DFT results

free-standing (010) slab of polar orthorhombic (Pca21) HfO2 with 2 cation layers, c-axis polarization, substitution of 2 F for one O on both sides of the slab (2 per side, cell area 26 Å²) / one-shot HSE06 on r2SCAN+rVV10 orbitals and geometries (remark: not checked against measurements; it may have no barrier to the lower form; only metastable; the k-mesh can miss a band edge) / electron affinity from the bulk CBM, averaged over both surfaces: 4.51 eV
unsupported 5-cation-layer ZrO2 (010) slab cleaved from the monoclinic P21/c phase, bare surfaces / one-shot HSE06 on r2SCAN+rVV10 orbitals and geometries (remark: not checked against measurements; the k-mesh can miss a band edge) / electron affinity from the bulk CBM, averaged over both surfaces: 3.49 eV
free-standing (001) slab of tetragonal (P42/nmc) Hf0.5Zr0.5O2 with 6 cation layers, Miller indices referred to a 3.6 × 3.6 × 5.2 Å cell, alternating Hf and Zr planes, 1 O each replaced by 2 Cl per surface per 26 Å² cell / HSE06 on r2SCAN+rVV10 geometries (remark: not checked against measurements; it may have no barrier to the lower form; only metastable; the k-mesh can miss a band edge) / electron affinity from the bulk CBM, averaged over both surfaces: 4.08 eV
self-supporting (101)-cut sheet of tetragonal anatase (I41/amd) TiO2 made up of 6 layers of cations, 2×1 cell, bare, 1 Zn on Ti sites and 1 O vacancy per 39 Å² cell, dopants in the middle layers / one-shot HSE06 on r2SCAN+rVV10 orbitals and geometries (remark: not checked against measurements; one-shot gaps come out too wide in this compound; the k-mesh can miss a band edge) / electron affinity (EA) at the higher-vacuum-level face: 4.13 eV / electron affinity (E_vac − EC), lower-E_vac surface: 4.04 eV / calculated Eg (counting any surface states): 4.30 eV
free-standing La2O3 (10-10) thin film of 4 cation layers (hexagonal, P-3m1), hkl for a 3.9 × 3.9 × 6.1 Å cell, 2×1 in-plane cell, +2 HF per face per 48 Å² / one-shot HSE06 on r2SCAN+rVV10 orbitals and geometries (remark: not checked against measurements; sensitive to the arrangement of H; the k-mesh can miss a band edge) / electron affinity from the bulk CBM, averaged over both surfaces: 1.27 eV